Computed values

crystal & symmetry & case & functional & remark & result \\
\hline
magnesium zinc selenide (MgZnSe$_2$) & #26 & hole trapped by its own lattice distortion & r2SCAN+rVV10 & no self-trapped carrier was found & trapping energy 0.00 eV \\
indium tantalum chloride (In$_2$Ta$_3$Cl$_9$) & #12 & Vac$_\text{Ta}$ defect, 8j, frac. coords. 0.13 0.4 0.14 & r2SCAN+rVV10 with HSE06 band edges & further charges may be stable & unpaired electrons (charge 0) 3; unpaired electrons (charge -2) 3 \\
SrMgB2O5 & P21/c & Al on Mg's site & r2SCAN with HSE06 band edges & - & zero phonon line (hole capture at charge -1) 4.99 eV; relaxation energy (hole capture at charge -1) 2.15 eV; mean phonon energy (hole capture at charge -1) 99 meV; lower bound on the Huang Rhys factor (hole capture at charge -1) 21.8; classical barrier to nonradiative capture (hole capture at charge -1) 0.94 eV; emission peak if radiative (hole capture at charge -1) 2.84 eV \\
AgK$_5$O$_2$S & #123 & Vac$_\text{S}$ defect & DD-RSH-CAM & further charges may be stable & transition level above valence band (+2/+1) 2.63 eV; transition level below conduction band (+2/+1) 2.07 eV; transition level above valence band (+1/0) 3.59 eV; transition level below conduction band (+1/0) 1.11 eV \\
RbNa2TmF6 & R3 & F_{i} & HSE06 & 4f levels left out & transition level above valence band (+1/0) 0.26 eV; transition level below conduction band (+1/0) 8.26 eV; transition level above valence band (0/-1) 2.24 eV; transition level below conduction band (0/-1) 6.29 eV \\
scandium chromium fluoride (ScCrF$_6$) & #225 & (111) slab, half a layer of Cr termination above 3 F & r2SCAN+U & - & moment within spheres of topmost atoms (Cr) 2.33 μB \\
cobalt gallium carbide (Co$_3$GaC) & #221 & Vac$_\text{Ga}$[0] defect, Ga-rich conditions & r2SCAN & - & defect formation energy 2.19 eV \\
m-O$_2$Zr & - & nearest-neighbor C$_\text{O}$–Ta$_\text{Zr}$ pair & HSE06 & - & metastable transition level above valence band (+6/+5) 1.23 eV; metastable transition level below conduction band (+6/+5) 3.98 eV; metastable transition level above valence band (+5/+4) 2.92 eV; metastable transition level below conduction band (+5/+4) 2.29 eV; metastable transition level above valence band (+4/+3) 2.55 eV; metastable transition level below conduction band (+4/+3) 2.66 eV \\